HSE predicts that MgBeZn4Se6 [P3m1] has a calculated band gap of 2.74 eV.
r²SCAN predicts that La4Ir3Zn [Pmm2] has a volume of 24.7 Å³/atom.
PET-OMat-S (machine-learned potential) predicts that V5Mo4 [P-3m1] has an energy of formation of -0.11 eV/atom.
LDA predicts that Sc2CF2 [R-3m] (remark: doubtful) has a hole mass (harmonic mean over directions) of 1.028 m_e.
PET-MAD-S 1.6 (machine-learned potential) gives La2GaAl2Sn [P-6m2] (remark: without LO-TO splitting) a top optical phonon of 332 cm-1.
r²SCAN gives Ba3CaTa4Ir4 [I4mm] (uniaxially strained by +2.4% along [100]) a density of states within about 0.4 eV of the Fermi level of 0.805 states/eV per atom, an energy relative to the unstrained cell of 4.975 meV/atom and a uniaxial stress, positive in tension of 2.534 GPa.
r²SCAN gives Cs2TlGaCl6 [P4/mmm] (with the lattice vectors of Cs2TlInCl6) a density of states within about 0.2 eV of the Fermi level of 0.164 states/eV per atom.
GGA-PBEsol gives Na2CdGeSe3Te [Cm] a mean electron mass of 0.15 m_e.